Simulation summary

crystal, space group, case, functional, remark, result, lab value
GeBi2Se4, R-3m, -, hybrid DFT (HSE06), -, theoretical largest gap near EF 0.874 eV; theoretical energy of the lowest unoccupied state relative to the highest occupied state 0.874 eV, -
Ca5Pd4Au, P4/mmm, "neutral missing calcium atom (site 2 of 3), 40-atom cell, μi = μi(pure element)", PET-OMAD-S (machine-learned potential), -, formation energy E_f 2.62 eV, -
MgGa2, P63/mmc, -, hybrid DFT (HSE06), doubtful: it includes the strain energy of another functional's geometry, formation energy per atom -0.14 eV/atom, "MgGa2 (phase not stated): formation enthalpy -34.2 kJ/mol, or -0.11815 eV/atom (referred to solid Mg and solid Ga)"
CdZn4SeS3Te, C2, -, DFT-PBEsol, -, me* 0.11 m_0, -
Sr3CoRuO6, R-3c, -, DFT (r2SCAN), -, maximum site-projected spin moment 2.632 μB, -
Rh4P4Se3S, R3, -, mBJ, doubtful, me* 1.38 m_0, -
MgNiO3, R-3, -, DD-r²SCANH, -, theoretical energy band gap 2.64 eV, -
CdHg3STe3, Amm2, -, DFT (r2SCAN), -, lattice parameter a 4.525 Å; unit-cell parameter b 9.069 Å; unit-cell edge length c 12.82 Å, -
CrF5, Pbcm, "Ta substituting for Cr, 1 in 4", rVV10, -, energy of substitution -5.85 eV, -
LaY5Sb3As3, Cm, -, DFT (r2SCAN), -, average DOS within approximately ±0.4 eV of the Fermi level 0.114 states/eV per atom; enthalpy of mixing ΔH_mix from the C2/m end members LaY5Sb6 and LaY5As6 31.63 meV per atom, -
MgZnGeO4, Imma, -, mBJ, -, me* 0.37 m_0, -
BaCaAu2As2, P-3m1, "neutral missing gold atom, 24-atom simulation cell", vdW-DF3-opt1, -, theoretical energy of the lowest unoccupied state relative to the highest occupied state 0.000 eV, -
SrCa5Se6, C2/m, "As substituting for Se (site 1 of 2), 1 in 18", hybrid DFT (HSE06), -, energy of substitution 3.15 eV, -
Y2Au3AgGa4, P-4m2, "neutral yttrium self-interstitial, 30-atom cell, μi = μi(pure element)", DFT (r2SCAN), doubtful, formation energy E_f 1.83 eV, -
Rb2TeN2, C2/c, "neutral missing tellurium atom, 30-atom simulation cell", DFT-PBEsol, doubtful: the cell isn't fully relaxed, theoretical largest gap near EF 1.586 eV; theoretical energy of the lowest unoccupied state relative to the highest occupied state 0.000 eV, -
WNi3, P63/mmc, "(0001) slab, film thickness 4.2 Å", PBEsol+DMFT, -, long-time d-shell moment in the paramagnet (maximum over sites) 0.050 μB; largest instantaneous d-shell magnetic moment 1.054 μB; quasiparticle mass enhancement factor m*/mb 1.177, -
Hf2Zr3C2N3, I4/mmm, "(110) slab, film thickness 6.9 Å", hybrid DFT (HSE06), -, E_vac − EF 2.56 eV, -
Zr4NiGe, I422, -, DFT (r2SCAN), -, average DOS within approximately ±0.2 eV of the Fermi level 1.095 states/eV per atom, -
Tl2ZnF4, I4/mmm, "(001) slab, film thickness 6.9 Å", DFT (r2SCAN), -, VBM depth below vacuum 6.32 eV, -
IrBi2, C2/m, -, hybrid DFT (HSE06), -, average DOS within approximately ±0.2 eV of the Fermi level 0.416 states/eV per atom, -
Ti3IrPdIn3, P-6, "Mo substituting for Ti, 1 in 9", DFT (LDA), doubtful: it includes the strain energy of another functional's geometry, energy of substitution 1.52 eV, -
CoAl2S4, I41/amd, "germanium-on-aluminum substitution, 1/8 substitution", GAM, not the ground state, total magnetic moment per cell 11 μB; maximum site-projected spin moment 2.273 μB, -
B3N2As, P3m1, "Ge substituting for As (site 2 of 2), 1 in 8", GAM, -, average DOS within approximately ±0.4 eV of the Fermi level 0.078 states/eV per atom, -
K2HfTaO6, Fm-3m, "neutral K vacancy, 40-atom cell", DFT-PBEsol, -, average DOS within approximately ±0.4 eV of the Fermi level 0.576 states/eV per atom, -
Ta2NbWS8, P3m1, "Cl substituting for S (site 4 of 8), 1 in 32", hybrid DFT (HSE06), doubtful: it includes the strain energy of another functional's geometry, energy of substitution -0.86 eV, -
Cu2VS4, P-42m, "2D sheet, 1-layer-thick film", rVV10, -, cleavage energy 0.38 J/m², -
L12 PtCu3, -, "arsenic-on-copper substitution, 1/24 substitution", r²SCAN+SOC, -, energy of substitution -0.15 eV, -
K2NiF4-type Ba2SnO4, -, "bromine-on-oxygen substitution (next to 1 Sn), 1/20 substitution", DFT (LDA), doubtful: it includes the strain energy of another functional's geometry, energy of substitution 3.77 eV, -
YGa2Sb, P4/mmm, -, DFT (r2SCAN), -, lattice parameter a 4.501 Å; unit-cell edge length c 4.335 Å, -
BaHfP2, R-3m, "(11-20) slab, film thickness 9.7 Å", mTASK, -, electron affinity (EA) 2.38 eV, -
Ag9ZnIn2, P4/mmm, "neutral silver self-interstitial, 24-atom simulation cell", HSE03, -, average DOS within approximately ±0.4 eV of the Fermi level 0.248 states/eV per atom, -
MgTe, P42/mnm, "(100) slab, film thickness 11.6 Å", WC, -, electron affinity (EA) 3.54 eV, -